At the HSE06 on r2SCAN geometries level, 4H-SiC (P63mc) with Ga on 2.78% of the Si sites (1.3×10²¹ cm⁻³) (periodic array of neutral dopants, site beside 4 C (hexagonal), at the undoped r2SCAN lattice, site symmetry 3m, no spin-orbit coupling) (remark: not checked against measurements; another form is close in energy, and other methods may prefer it) shows a depth of the Fermi level below the VBM (pristine host, same hole density, compensating jellium) of 0.228 eV.